First-principles data

r²SCAN+rVV10 on r²SCAN geometries predicts that brittle cleavage on a (111) plane containing an interstitial boron layer in Rh (Fm-3m) (4.0 B per nm² or 1 per 4 primitive cells of the plane, neutral cell, cut between atomic planes 2.19 Å apart) (remark: not checked against measurements; r2SCAN probably overstates the clean faces' magnetism) has a change in the rigid work of separation per B atom (from the pure crystal's) of 0.00 eV, a peak traction (in rigid separation, estimated at r2SCAN's peak opening) of 35.9 GPa and a relative change in the peak traction (from the pure crystal's, estimated at r2SCAN's peak opening) of -3.1 %.